{"compound": "RhPt₂Zn", "space_group": "#65", "system": "-4.5% biaxial strain parallel to (001), zero out-of-plane strain", "method": "hybrid DFT (HSE06)", "mean density of states in a window of roughly ±0.2 eV centred on EF [states/eV per atom]": 0.512, "mean magnitude of the group velocity on the Fermi surface [10⁵ m/s]": 6.615, "total energy per atom referenced to zero strain [meV per atom]": 112.5, "mean in-plane normal stress in the tension-positive convention [GPa]": -32.30}
{"compound": "BaMnGa₂Ge", "space_group": "#123", "system": "biaxial ε∥ = -1.2%, (100) plane", "method": "WC", "mean density of states in a window of roughly ±0.2 eV centred on EF [states/eV per atom]": 0.397, "total energy per atom referenced to zero strain [meV per atom]": 4.124, "mean in-plane normal stress in the tension-positive convention [GPa]": -2.875}
{"compound": "MgRuCoSi", "space_group": "#216", "system": "lattice parameters set to MgRuRhSi values", "method": "AM05", "mean density of states in a window of roughly ±0.2 eV centred on EF [states/eV per atom]": 0.642, "mean magnitude of the group velocity on the Fermi surface [10⁵ m/s]": 4.045, "highest spin moment of any atom [Bohr magnetons]": 0.000}
{"compound": "ScLaZnIn", "space_group": "F-43m", "method": "AM05", "mean density of states in a window of roughly ±0.2 eV centred on EF [states/eV per atom]": 0.897, "mean magnitude of the group velocity on the Fermi surface [10⁵ m/s]": 2.728}